Simulation summary

C12H8CuN8NiO4 (C2/c, no. 15) by r2SCAN+rVV10 => formation energy per atom -0.12 eV/atom
LiAl5S8 (F-43m) by r2SCAN meta-GGA => formation energy per atom -1.30 eV/atom
Tl2(IO3)3 (P-1, no. 2) by r2SCAN meta-GGA => formation energy per atom -0.49 eV/atom
Ti3Si (I4/mmm, no. 139) by r2SCAN meta-GGA => formation energy per atom -0.44 eV/atom
ReRh2Pt2 (I4/mmm, no. 139) by r2SCAN meta-GGA => formation energy per atom -0.12 eV/atom
Rb2AgCuF6 (Fm-3m, no. 225) by r2SCAN meta-GGA => formation energy per atom -2.25 eV/atom
LaRh2In (P63/mmc, no. 194) by r2SCAN meta-GGA => formation energy per atom -0.65 eV/atom
Ba2NiGa (R3m) by r2SCAN+rVV10 => formation energy per atom -0.24 eV/atom
Magnus' green salt (dichlorodiammineplatinum(II)) by r2SCAN+rVV10 => formation energy per atom -0.57 eV/atom [experiment: Pt(NH3)2Cl2 (P-1): formation enthalpy = -467.4 kJ/mol (298 K, cis isomer)]
CeS2 (Pnma) by r2SCAN meta-GGA => formation energy per atom -2.06 eV/atom [experiment: CeS2 (phase not stated): formation enthalpy = -618.2 kJ/mol (298 K)]
Rb3La3PaSe8 (R-3m, no. 166) by r2SCAN+rVV10 => formation energy per atom -1.99 eV/atom
C4H12O3P2 (C2/c, no. 15) by r2SCAN+rVV10 => formation energy per atom -0.64 eV/atom
Sr3GaSb (C2/m) by r2SCAN+rVV10 => formation energy per atom -0.74 eV/atom
Ba7Ca2Mn3V2O20 (R-3m, no. 166) by r2SCAN+U => formation energy per atom -2.88 eV/atom
Y6GeTe2S3 (C2/m, no. 12) by r2SCAN meta-GGA => formation energy per atom -1.85 eV/atom
Hf3TiC2Se2 (P3m1, no. 156) by r2SCAN meta-GGA => formation energy per atom -1.28 eV/atom